First-principles data

Compound  Case  Theory  Remark  +2/+1 CTL referenced to the 4H-SiC VBM [eV]  +1/0 CTL referenced to the 4H-SiC VBM [eV]  0/-1 CTL referenced to the 4H-SiC VBM [eV]  -1/-2 CTL referenced to the 4H-SiC VBM [eV]
vacancy on the C site near the SiO2-on-4H-SiC(1-100) interface  in 4H-SiC, 3.7 Å from interface 1, site coordinated by 4 Si  DFT (r2SCAN)  one site in one model; the same calculation in HSE06 missed its lab check  0.89  1.31  2.26  2.44